Computed values

NbTe4I (space group C2/m) by r2SCAN+D4 => net spin moment 0.00 μB per atom
LaZn3P3 (space group P63/mmc) by r2SCAN+rVV10 => net spin moment 0.00 μB per atom